DFT results

With rev-vdW-DF2, we obtain for As2SO2 (C2) (+1.5% isotropic strain within the (001) plane) an average electron effective mass of 0.77 m_0.
Calculations on GeSc2Te4 (I-4m2) with optB88-vdW (remark: doubtful: the gap is so narrow that the bands may be inverted) yield an average electron effective mass of 0.40 m_0.